Calculated properties

## atomic F adsorbed on α-cristobalite SiO2(101) with 4.9 single silanols per nm², coverage 0.61 per nm², reacted: HF (with H from the surface, unbound)
RPBE-D3//r²SCAN+rVV10 results
remark: the same calculation in r2SCAN+rVV10 missed its lab check; other products may be lower
reactive adsorption energy from the gas (negative if exothermic): -1.13 eV

## Sn(NMe2)4 adsorbed on bare Si(100), with buckled dimers (p(2×2)), coverage 0.85 per nm², reacted: split into SnC6H18N3 (on Si) and C2H6N (on Si), 1 Sn-N bond opened
ωB97M-V//r²SCAN+rVV10 results
remark: the same calculation in r2SCAN+rVV10 missed its lab check; other products may be lower
reactive adsorption energy from the gas (negative if exothermic): -6.59 eV